{"compound": "La4Ge3", "space_group": "I-43d", "method": "r2SCAN", "ΔH_f [eV atom⁻¹]": -0.98}
{"compound": "CdZn4Se4S", "space_group": "Imm2", "method": "r2SCAN+rVV10", "ΔH_f [eV atom⁻¹]": -0.82}
{"compound": "cubic magnesium mercury telluride (MgHg3Te4)", "space_group": "P-43m", "method": "r2SCAN+rVV10", "ΔH_f [eV atom⁻¹]": -0.37}
{"compound": "Ca8TaMo15O32", "space_group": "C2", "method": "r2SCAN+U", "ΔH_f [eV atom⁻¹]": -2.38}
{"compound": "triclinic AlInCu2Se3S", "space_group": "P1", "method": "HSE06", "ΔH_f [eV atom⁻¹]": -0.72}
{"compound": "Pd5Al", "space_group": "Pnma", "method": "r2SCAN", "ΔH_f [eV atom⁻¹]": -0.46}
{"compound": "monoclinic sodium barium silver arsenide (Na15Ba12AgAs16)", "space_group": "Cm", "method": "r2SCAN+rVV10", "ΔH_f [eV atom⁻¹]": -0.97}
{"compound": "dolomite-type MgSnB2O6", "method": "HSE06", "ΔH_f [eV atom⁻¹]": -2.38}
{"compound": "ZrOsP", "space_group": "Pnma", "method": "OFR2", "ΔH_f [eV atom⁻¹]": -0.96}
{"compound": "orthorhombic SnCdCu2Te2S2", "space_group": "Fmm2", "method": "r2SCAN+rVV10", "ΔH_f [eV atom⁻¹]": -0.34}
{"compound": "Ca2AgSbO6", "space_group": "P21/c", "method": "r2SCAN", "ΔH_f [eV atom⁻¹]": -1.97}
{"compound": "orthorhombic neodymium gallium telluride (NdGaTe2)", "space_group": "Pmc2_1", "method": "r2SCAN+rVV10", "ΔH_f [eV atom⁻¹]": -1.13}
{"compound": "monoclinic KSbP2S6", "space_group": "P2_1", "method": "r2SCAN+rVV10", "ΔH_f [eV atom⁻¹]": -0.58}
{"compound": "cubic intermetallic AcHg2Sn", "space_group": "Fm-3m", "method": "r2SCAN", "ΔH_f [eV atom⁻¹]": -0.49}
{"compound": "monoclinic BiLaCaSrO6", "space_group": "Pc", "method": "r2SCAN+rVV10", "ΔH_f [eV atom⁻¹]": -2.65}
{"compound": "trigonal GaBiTeO6", "space_group": "P312", "method": "r2SCAN+rVV10", "ΔH_f [eV atom⁻¹]": -1.55}